Computed values

In experiments on Hg3Te2I2 (C2/c), the band gap is 1.93 eV (direct).
Q: What does rev-vdW-DF2 give for Hg3Te2I2 [No. 155]?
A: The calculated minimum direct band gap is 1.56 eV.

Task: estimate the PBE result for NaLuCl4 [No. 13].
Answer: calculated minimum direct band gap 5.18 eV